Crystal & System & Method & Remark & Relative Gibbs energy of the post-reaction complex (25 °C, separated reactants as zero) [kJ mol⁻¹] \\
\hline
acidic Ge–O hydrolysis (cluster: GeCl(OH)$_2$-OGeH$_3$, model for: GeO$_2$, etchant: aq. H$_3$O⁺) & 3 added explicit waters, c(etchant) = 1 mol/L, along the associative path & PBE0-D3(BJ)/SMD//B3LYP-D4 & this method missed its lab check & 27.7 \\
neutral aqueous hydrolysis of Si(OSiH$_3$)$_2$(OH)–OSiH$_3$ (a cluster mimicking SiO$_2$) at the Si–O bond & 3 additional explicit water molecules, pure water, associative mechanism & PBE0-D3(BJ)/SMD//B3LYP-D4 & this method missed its lab check & 21.1 \\
the aqueous cleavage of the Hf-O bond of Hf(OH)3-OHf(OH)3 (a cluster model of HfO2) by NH2OH (by its O) & 3 further explicit waters, etchant at 1 mol/L, a path on which the metal first binds the new group & PBE0-D3(BJ)/SMD//B3LYP-D4 & this method missed its lab check; includes the metal's uptake of water; the metal may hold too few waters; forms with a further bridge, which can be much lower, were left out & -49.4 \\
attack of aqueous F⁻ that breaks the Si–Si bond of the SiGeSn cluster model Si(SiH$_3$)(SnH$_3$)(OH)-SiH$_3$ & 3 added explicit waters, c(etchant) = 1 mol/L, along the associative path & LC-ωPBE-D3(BJ)/SMD//B3LYP-D4 & this method missed its lab check & -33.1 \\
Si-O bond breaking by HF(aq) plus H$_3$O⁺(aq) in SiO$_2$ modeled as a Si(OH)$_2$F-OSi(OH)$_3$ cluster & microsolvated by 3 additional H2O, c(preassociated etchant) = 1 mol/L, associative path & r²SCAN-D4/SMD//B3LYP-D4 & this method missed its lab check & 13.7 \\
oxidation of the Ga–As bond in the GaAs cluster model GaCl$_2$(H$_2$O)-AsH$_2$ by Br$_2$ in aqueous solution & 3 extra explicit H2O, [etchant] = 1 M, multistep oxidation pathway & r²SCAN-D4/SMD//B3LYP-D4 & this method missed its lab check; includes the metal's uptake of water; the metal may hold too few waters & -196.9 \\
aqueous cleavage of the Si-O bond of Si(OPO(OH)2)(OSiH3)2-OSiH3 (a cluster model of SiO2) by HF2⁻ & 3 added explicit waters, c(etchant) = 1 mol/L, along the associative path & LC-ωPBE-D3(BJ)/SMD//B3LYP-D4 & this method missed its lab check & -8.2 \\
scission of the Si-N bond of Si(NHSiH$_3$)$_2$F-NHSiH$_3$ (a Si3N4 model cluster) by H$_2$PO$_4$⁻ in aqueous solution & 3 added explicit waters, c(etchant) = 1 mol/L, along the associative path & ωB97M-V/C-PCM//B3LYP-D4 & this method missed its lab check & 1.0 \\